HSE06 on r2SCAN geometries run on a-InGaZnO4 obtained at a quenching rate of 3 K ps⁻¹, O atom (bonded to 2 Ga and 1 Zn at 1.83 to 2.00 Å), sample 1, generated by quenching, no defect introduced (remark: such values missed their lab check; a learned potential made the glass) finished: NQCC C_Q for ¹⁷O = 5.30 MHz